Calculations on ZnGe5As2 (P-4m2) (temperature: 150) with r²SCAN (remark: without scattering by electrons) yield a lattice thermal conductivity along the most conductive direction at 150 K (BTE, r2SCAN) of 69.05 W/(m·K), an isotopically pure average lattice thermal conductivity at 150 K (r2SCAN, BTE) of 72.30 W/(m·K), a κ_lat along the a axis at 150 K from the phonon Boltzmann equation in r2SCAN of 69.05 W/(m·K), a κ_L along b at 150 K (r2SCAN, phonon BTE) of 69.05 W/(m·K) and a c-axis lattice thermal conductivity at 150 K from the Boltzmann transport equation with r2SCAN of 50.28 W/(m·K).